* Si6BiGe5 [P1], middle dopant–dopant configuration: PBEsol lattice parameter a 5.283 Å, b-axis lattice constant 7.767 Å, lattice constant c 14.83 Å, minimum distance between the two bismuth atoms 5.295 Å